Calculated properties

Task: estimate the LDA on r2SCAN+rVV10 geometries result for a free-standing (001) film of 6 cation layers cut from polar orthorhombic (Pca21) Hf0.5Zr0.5O2 (polar axis c, Hf and Zr in alternate planes, 1×2 cell, with 2 × (OH⁻ added on the positive face and H⁺ added on the negative face), doped with 1 Ce for Hf per 53 Å² cell, dopants in the outermost cation layer at the polarization's negative face) (remark: not checked against measurements).
Answer: Ce solution energy with fluorite CeO2 as the Ce source and monoclinic HfO2 as the sink -0.542 eV per Ce